Relaxed structures from a DFT study of Mn on In's site at the P core of the 90° Shockley partial in InP (F-43m)

They can include metastable forms and reference structures, such as a clean host or a free molecule. Learned potentials proposed many of the starting structures, and made any amorphous part.

The defect in the dipole's cell (In287MnP288, net moment 6 μB), relaxed in r2SCAN:
576
Lattice="20.4103 -20.5032 0.021 22.9027 20.5032 -0.0398 0 0 16.707" pbc="T T T"
P 11.417 -10.673 0.022
P 21.139 -7.263 0.001
In 8.952 -6.377 0.015
In 30.697 -6.361 0.01
P 37.689 -3.928 -0.003
P 8.854 -3.817 0.015
In 3.965 -2.983 0.004
In 18.933 -2.992 -0.004
P 19.356 -0.454 -0.008
In 8.182 0.422 0.043
P 36.878 2.934 -0.006
P 22.072 2.988 -0.012
In 17.377 3.903 -0.008
In 24.495 3.86 -0.016
P 17.437 6.444 0.003
P 24.599 6.418 -0.007
P 31.882 6.357 0.038
In 34.305 7.244 -0.008
In 19.831 7.283 -0.006
In 27.021 7.261 -0.001
P 12.643 9.802 -0.017
P 19.839 9.833 0.003
P 27.053 9.824 -0.006
In 15.037 10.636 0.032
In 22.235 10.693 -0.01
In 29.472 10.679 0.007
P 29.441 13.244 -0.015
P 22.182 13.251 -0.015
In 17.384 14.028 -0.004
In 24.586 14.103 -0.022
In 19.633 17.492 -0.032
P 3.549 -0.441 0.056
In 31.858 3.774 0.11
P 14.999 13.181 0.088
In 14.554 0.604 0.185
In 33.142 -3.113 0.305
P 33.93 -0.633 0.901
In 12.033 0.606 1.487
P 36.004 -0.631 1.741
P 12.749 -3.726 1.934
In 12.671 -6.31 2.032
P 30.042 -0.499 1.991
In 25.398 0.435 1.975
In 40.852 0.447 2.038
P 11.424 3.048 2.016
In 6.754 3.904 2.033
In 9.064 7.295 2.029
In 23.224 17.51 2.048
P 22.852 20.058 2.043
P 17.627 -17.508 2.088
In 20.036 -16.647 2.093
P 19.914 -14.094 2.091
P 27.084 -14.057 2.068
In 15.028 -13.271 2.097
In 22.32 -13.236 2.089
P 15.037 -10.69 2.093
P 22.288 -10.682 2.086
P 29.447 -10.671 2.074
In 31.855 -9.878 2.083
In 10.214 -9.773 2.115
In 17.464 -9.827 2.094
In 24.688 -9.814 2.085
P 17.518 -7.259 2.099
P 24.725 -7.262 2.082
P 31.834 -7.345 2.077
P 10.231 -7.184 2.102
In 19.948 -6.406 2.09
In 27.128 -6.41 2.074
P 27.232 -3.857 2.065
P 5.222 -3.82 2.105
P 20.103 -3.845 2.095
In 29.646 -3.057 2.061
In 36.511 -3.143 2.102
In 22.535 -2.972 2.072
In 7.645 -2.926 2.139
In 15.275 -2.942 2.059
P 15.88 -0.444 2.118
P 22.946 -0.429 2.055
In 4.782 0.435 2.128
In 18.267 0.434 2.099
P 4.394 2.979 2.071
P 18.503 2.987 2.081
P 25.709 2.987 2.06
In 35.537 3.713 2.079
In 28.168 3.812 2.064
In 20.902 3.855 2.079
In 13.786 3.956 2.052
P 35.507 6.313 2.068
P 21.003 6.412 2.085
P 28.242 6.385 2.08
P 13.838 6.484 2.081
In 30.675 7.232 2.13
In 16.246 7.271 2.093
In 23.406 7.278 2.083
P 16.243 9.813 2.115
P 23.435 9.839 2.082
P 30.704 9.817 2.095
In 18.634 10.666 2.093
In 25.846 10.694 2.081
P 18.583 13.217 2.094
P 25.811 13.258 2.071
In 20.968 14.087 2.076
In 28.227 14.121 2.076
P 20.838 16.643 2.058
In 34.216 -6.536 2.225
P 33.03 2.878 2.247
P 7.241 -0.384 2.252
P 34.169 -4 2.421
In 32.342 0.404 2.637
P 12.322 -0.429 3.876
In 28.831 0.418 4.025
In 37.079 0.422 3.988
In 26.101 -2.989 4.15
In 11.635 -2.902 4.091
P 26.441 -0.44 4.126
P 39.568 -0.437 4.055
P 14.924 2.983 4.122
P 36.849 2.968 4.148
P 7.882 3.107 4.143
In 39.287 3.835 4.129
In 10.268 3.957 4.116
P 10.257 6.491 4.12
P 24.438 16.648 4.142
In 19.636 17.525 4.135
P 21.231 -17.518 4.18
In 23.627 -16.654 4.181
P 16.277 -14.107 4.179
P 23.508 -14.103 4.178
In 18.697 -13.248 4.178
In 25.901 -13.242 4.172
P 11.42 -10.685 4.194
P 18.678 -10.688 4.177
P 25.855 -10.694 4.173
In 28.252 -9.861 4.167
In 13.834 -9.775 4.172
In 21.093 -9.83 4.175
P 21.142 -7.272 4.174
P 28.248 -7.324 4.171
P 13.861 -7.188 4.152
In 30.663 -6.585 4.181
In 16.313 -6.37 4.182
In 23.551 -6.402 4.168
In 9.029 -6.252 4.193
P 30.634 -4.065 4.166
P 37.704 -3.902 4.206
P 16.431 -3.804 4.189
P 23.689 -3.846 4.165
P 9.063 -3.642 4.197
In 3.938 -2.994 4.183
In 18.903 -2.971 4.175
P 3.549 -0.449 4.175
P 19.348 -0.435 4.225
In 1.139 0.435 4.152
In 14.72 0.417 4.202
In 21.789 0.436 4.168
P 29.355 2.943 4.182
P 22.084 2.987 4.163
In 17.316 3.84 4.163
In 24.507 3.852 4.15
P 31.878 6.346 4.242
P 17.407 6.396 4.18
P 24.614 6.417 4.163
In 34.307 7.229 4.163
In 12.653 7.305 4.168
In 19.805 7.253 4.172
In 27.035 7.274 4.164
P 12.637 9.839 4.171
P 19.827 9.808 4.177
P 27.078 9.846 4.164
In 15.048 10.621 4.212
In 22.222 10.678 4.171
In 29.5 10.725 4.174
P 22.174 13.236 4.164
P 29.507 13.309 4.158
In 17.39 14.046 4.189
In 24.575 14.092 4.157
In 31.848 3.762 4.33
P 15.024 13.157 4.266
In 8.352 0.595 4.371
In 32.921 -3.13 4.496
P 32.248 -0.636 5.125
In 10.868 0.601 5.672
P 30.17 -0.631 5.947
P 36.122 -0.503 6.136
In 40.819 0.432 6.146
In 29.583 -3.127 6.243
In 25.359 0.456 6.244
P 11.431 3.049 6.179
In 20.893 3.842 6.249
In 28.131 3.848 6.244
In 13.822 3.876 6.221
P 13.833 6.426 6.239
In 9.066 7.289 6.222
P 25.803 13.241 6.243
In 20.969 14.094 6.249
In 28.217 14.099 6.24
P 20.833 16.654 6.228
In 23.22 17.521 6.228
P 22.854 20.072 6.193
P 17.602 -17.518 6.262
In 20.019 -16.66 6.266
P 19.903 -14.103 6.27
P 27.084 -14.062 6.273
In 15.07 -13.227 6.268
In 22.311 -13.247 6.268
P 15.053 -10.659 6.257
P 22.279 -10.69 6.267
P 29.449 -10.673 6.26
In 31.853 -9.867 6.289
In 10.216 -9.776 6.281
In 17.48 -9.816 6.263
In 24.679 -9.825 6.26
P 17.53 -7.256 6.256
P 24.709 -7.273 6.262
P 31.842 -7.332 6.298
P 10.231 -7.187 6.278
In 19.957 -6.405 6.26
In 27.114 -6.445 6.264
In 12.671 -6.311 6.264
P 27.187 -3.893 6.26
P 5.204 -3.847 6.262
P 20.105 -3.848 6.254
P 12.741 -3.722 6.27
In 36.501 -3.052 6.279
In 22.533 -2.978 6.255
In 7.617 -2.938 6.263
In 15.249 -2.922 6.301
P 7.019 -0.44 6.315
P 22.944 -0.437 6.258
In 4.639 0.435 6.29
In 18.125 0.435 6.305
P 4.386 2.987 6.255
P 18.483 2.979 6.255
P 25.687 3.002 6.252
In 35.634 3.837 6.279
In 6.757 3.896 6.259
P 20.999 6.402 6.258
P 28.231 6.411 6.262
P 35.556 6.4 6.254
In 16.23 7.254 6.271
In 23.405 7.265 6.251
In 30.662 7.26 6.305
P 16.239 9.8 6.299
P 23.433 9.827 6.255
P 30.7 9.836 6.269
In 18.633 10.651 6.266
In 25.845 10.679 6.252
P 18.591 13.202 6.267
In 34.233 -6.526 6.37
P 15.656 -0.381 6.417
P 33.217 2.935 6.431
P 34.186 -3.984 6.497
In 33.836 0.454 6.825
P 10.574 -0.445 8.05
In 29.134 0.425 8.2
In 37.357 0.4 8.17
In 25.895 -13.196 8.347
P 25.874 -10.65 8.35
In 28.278 -9.809 8.347
P 13.894 -7.233 8.329
P 16.484 -3.845 8.347
P 23.695 -3.837 8.347
In 11.275 -2.922 8.263
P 19.355 -0.454 8.345
P 39.748 -0.454 8.28
P 26.639 -0.433 8.259
In 21.766 0.44 8.331
P 36.877 2.934 8.347
P 7.934 2.988 8.325
P 22.071 2.989 8.342
P 29.39 2.972 8.311
P 14.991 3.113 8.337
In 10.291 3.908 8.279
In 17.377 3.902 8.346
In 24.492 3.862 8.341
In 39.29 3.85 8.324
P 10.254 6.449 8.303
P 24.599 6.419 8.347
In 34.305 7.245 8.346
In 12.655 7.263 8.328
In 19.831 7.283 8.348
P 12.644 9.8 8.343
P 27.053 9.825 8.347
In 22.236 10.693 8.344
P 29.441 13.244 8.338
P 22.183 13.251 8.339
In 24.587 14.103 8.332
P 24.457 16.661 8.315
In 19.631 17.492 8.325
P 21.222 -17.521 8.356
In 23.617 -16.653 8.361
P 16.28 -14.093 8.361
P 23.513 -14.097 8.356
In 18.7 -13.238 8.36
P 11.417 -10.673 8.375
P 18.676 -10.677 8.357
In 13.842 -9.806 8.352
In 21.092 -9.821 8.356
P 21.139 -7.262 8.355
P 28.302 -7.26 8.356
In 8.952 -6.377 8.369
In 16.336 -6.401 8.35
In 23.551 -6.397 8.354
In 30.703 -6.423 8.378
P 30.773 -3.86 8.371
P 37.686 -3.928 8.36
P 8.854 -3.817 8.368
In 3.965 -2.983 8.358
In 18.934 -2.991 8.352
In 26.108 -2.964 8.35
P 3.549 -0.441 8.41
In 1.116 0.429 8.351
In 8.183 0.421 8.396
P 17.437 6.444 8.358
P 31.882 6.357 8.391
In 27.021 7.261 8.354
P 19.839 9.833 8.357
In 15.039 10.634 8.388
In 29.472 10.679 8.36
P 15.002 13.179 8.446
In 17.386 14.028 8.351
In 14.554 0.604 8.539
In 31.865 3.775 8.466
In 33.176 -3.094 8.659
P 33.929 -0.616 9.26
In 12.033 0.606 9.84
P 36.004 -0.633 10.095
P 12.75 -3.726 10.287
P 17.626 -17.508 10.442
In 20.035 -16.647 10.447
P 19.914 -14.094 10.445
P 27.084 -14.058 10.422
In 22.319 -13.237 10.444
P 15.037 -10.689 10.447
P 22.287 -10.682 10.441
P 29.447 -10.674 10.431
In 31.854 -9.881 10.445
In 17.465 -9.827 10.448
In 24.687 -9.815 10.443
P 24.722 -7.263 10.44
In 19.948 -6.406 10.446
In 27.125 -6.412 10.446
In 12.672 -6.309 10.385
P 27.226 -3.858 10.434
In 22.536 -2.972 10.439
In 15.276 -2.941 10.413
P 30.049 -0.508 10.365
P 22.945 -0.429 10.41
In 25.395 0.437 10.351
In 40.851 0.447 10.392
P 4.394 2.978 10.424
P 11.424 3.048 10.369
P 18.503 2.986 10.435
P 25.709 2.989 10.416
In 35.537 3.716 10.434
In 28.168 3.815 10.43
In 6.754 3.903 10.386
In 20.902 3.855 10.435
In 13.786 3.955 10.406
P 35.508 6.315 10.422
P 21.003 6.411 10.439
P 28.242 6.387 10.435
P 13.839 6.484 10.437
In 9.063 7.293 10.383
In 16.246 7.27 10.447
In 23.406 7.278 10.437
P 23.435 9.839 10.436
P 30.705 9.817 10.449
In 18.634 10.666 10.447
In 25.846 10.694 10.435
P 18.583 13.217 10.449
P 25.811 13.258 10.425
In 20.968 14.086 10.43
In 28.227 14.121 10.429
P 20.838 16.643 10.413
In 23.224 17.51 10.402
P 22.852 20.058 10.397
In 15.029 -13.27 10.451
In 10.214 -9.773 10.469
P 17.519 -7.259 10.452
P 31.835 -7.349 10.454
P 10.231 -7.184 10.455
P 5.223 -3.82 10.458
P 20.103 -3.845 10.45
In 36.492 -3.15 10.464
In 29.64 -3.062 10.489
In 7.645 -2.926 10.493
P 15.88 -0.444 10.472
In 4.782 0.435 10.482
In 18.267 0.434 10.454
In 30.675 7.232 10.485
P 16.243 9.813 10.47
In 34.215 -6.528 10.579
P 7.241 -0.384 10.605
P 33.032 2.883 10.602
P 34.143 -3.996 10.791
In 32.347 0.41 11.018
P 12.322 -0.429 12.229
In 37.077 0.422 12.344
In 11.635 -2.902 12.445
P 39.566 -0.437 12.409
In 28.845 0.403 12.423
P 21.23 -17.519 12.534
In 23.627 -16.654 12.535
P 16.277 -14.107 12.533
P 23.508 -14.103 12.532
In 18.697 -13.248 12.532
In 25.9 -13.241 12.526
P 11.421 -10.684 12.548
P 18.678 -10.688 12.531
P 25.856 -10.695 12.528
In 28.251 -9.853 12.523
In 13.834 -9.774 12.526
In 21.093 -9.83 12.53
P 21.142 -7.273 12.528
P 28.249 -7.322 12.533
P 13.861 -7.188 12.506
In 30.652 -6.527 12.538
In 16.313 -6.37 12.536
In 23.55 -6.399 12.529
In 9.029 -6.252 12.546
P 16.431 -3.804 12.543
P 23.7 -3.846 12.521
In 3.939 -2.994 12.537
In 18.903 -2.971 12.531
P 3.549 -0.449 12.529
P 26.448 -0.45 12.482
In 1.139 0.435 12.505
In 21.791 0.434 12.527
P 29.359 2.938 12.537
P 14.924 2.982 12.476
P 22.085 2.986 12.517
P 36.849 2.968 12.502
P 7.882 3.107 12.496
In 17.316 3.84 12.517
In 39.286 3.835 12.483
In 24.509 3.852 12.509
In 10.268 3.957 12.47
P 17.407 6.396 12.534
P 24.615 6.417 12.518
P 10.256 6.491 12.474
In 34.307 7.23 12.517
In 12.652 7.305 12.523
In 19.805 7.253 12.526
In 27.036 7.275 12.52
P 12.637 9.839 12.53
P 19.827 9.808 12.531
P 27.078 9.846 12.518
In 22.222 10.677 12.524
In 29.5 10.725 12.528
P 22.174 13.235 12.518
P 29.507 13.309 12.511
In 17.386 14.045 12.543
In 24.575 14.091 12.511
P 24.439 16.648 12.495
In 19.632 17.525 12.487
P 30.544 -4.025 12.621
P 37.7 -3.903 12.561
P 9.063 -3.642 12.55
In 26.129 -3.01 12.56
P 19.349 -0.436 12.579
In 14.719 0.417 12.556
P 31.879 6.347 12.596
In 15.046 10.625 12.565
P 15.02 13.16 12.62
In 8.352 0.595 12.725
In 31.847 3.763 12.688
In 32.853 -3.139 12.874
P 32.24 -0.632 13.482
In 10.868 0.601 14.026
P 30.16 -0.727 14.292
P 36.121 -0.502 14.492
In 40.818 0.432 14.5
P 11.431 3.049 14.533
P 22.854 20.072 14.546
P 17.602 -17.518 14.615
In 20.018 -16.66 14.62
P 19.904 -14.103 14.623
P 27.085 -14.061 14.627
In 15.07 -13.227 14.622
In 22.311 -13.246 14.622
P 15.053 -10.659 14.61
P 22.281 -10.69 14.621
P 29.448 -10.672 14.614
In 31.847 -9.85 14.641
In 10.216 -9.776 14.635
In 17.48 -9.816 14.617
In 24.681 -9.82 14.613
P 17.53 -7.256 14.61
P 24.716 -7.272 14.616
P 31.83 -7.319 14.648
P 10.231 -7.186 14.632
In 19.957 -6.405 14.614
In 27.111 -6.397 14.616
In 12.671 -6.311 14.618
P 27.307 -3.876 14.611
P 5.204 -3.847 14.615
P 20.107 -3.849 14.608
P 12.741 -3.722 14.624
Mn 29.587 -3.097 14.625
In 36.488 -3.052 14.629
In 22.539 -2.985 14.61
In 7.617 -2.939 14.617
P 22.948 -0.441 14.612
In 4.639 0.435 14.643
In 25.368 0.448 14.599
P 4.387 2.987 14.608
P 18.483 2.978 14.608
P 25.692 2.998 14.606
In 20.894 3.841 14.602
In 28.137 3.845 14.6
In 35.633 3.837 14.633
In 6.757 3.897 14.612
In 13.822 3.876 14.575
P 13.833 6.425 14.593
P 20.999 6.402 14.612
P 28.232 6.41 14.616
P 35.557 6.4 14.607
In 9.066 7.292 14.576
In 16.23 7.255 14.624
In 23.405 7.265 14.605
P 23.433 9.827 14.609
P 30.7 9.836 14.623
In 18.632 10.652 14.619
In 25.845 10.679 14.606
P 18.59 13.202 14.62
P 25.803 13.241 14.597
In 20.968 14.094 14.602
In 28.217 14.099 14.594
P 20.833 16.654 14.579
In 23.22 17.521 14.58
In 34.221 -6.519 14.722
In 15.249 -2.922 14.655
P 7.019 -0.44 14.669
In 18.126 0.434 14.659
In 30.662 7.26 14.66
P 16.238 9.801 14.651
P 34.177 -3.981 14.848
P 15.657 -0.382 14.771
P 33.218 2.936 14.787
In 33.83 0.449 15.174
P 10.574 -0.445 16.404
In 29.16 0.397 16.483
In 37.357 0.4 16.522
P 30.745 -3.811 16.643
In 26.137 -2.987 16.646
In 11.275 -2.923 16.617
P 39.748 -0.454 16.634
P 26.65 -0.442 16.61
In 10.291 3.909 16.633
P 21.223 -17.52 16.709
In 23.617 -16.652 16.714
P 16.28 -14.093 16.715
P 23.514 -14.096 16.71
In 18.7 -13.238 16.713
In 25.896 -13.193 16.7
P 18.676 -10.677 16.711
P 25.878 -10.648 16.702
In 13.842 -9.806 16.706
In 21.092 -9.822 16.708
In 28.28 -9.796 16.697
P 28.308 -7.251 16.699
P 13.894 -7.234 16.683
In 16.336 -6.401 16.704
In 23.552 -6.395 16.701
P 16.483 -3.845 16.7
P 23.707 -3.838 16.699
In 1.116 0.429 16.704
In 21.769 0.438 16.681
P 7.934 2.988 16.678
P 29.392 2.957 16.663
P 14.991 3.113 16.69
In 39.29 3.85 16.678
P 10.254 6.45 16.656
In 12.654 7.265 16.68
P 24.457 16.661 16.668
